DFT results

We ran GGA-PBE on a (110) thin film of WSi₂ (tungsten disilicide) (approximately 9 Å thick, with Nb on the outermost W sites) and found that its N(E) within ~0.2 eV of EF is 0.585 states/eV per atom.